We ran r2SCAN meta-GGA on rhombohedral elemental bismuth (space group R-3m) (uniaxially strained by -0.75% along [11-20]) and found that its mean transverse strain is 0.313 %.

When PtRhNiAl3 (space group P4mm) (-1.2% uniaxial strain along [110]) is calculated with r2SCAN meta-GGA, the mean transverse strain is 0.466 %.

We ran HSE06 hybrid DFT on NaLaZr2O6 (space group R3) (uniaxially strained by -0.75% along [1-100]) and found that its mean transverse strain is 0.244 %.

When TiCo6Ge6 (space group P6/mmm) (-2% uniaxial strain along [11-20]) is calculated with r2SCAN meta-GGA, the mean transverse strain is 0.439 %.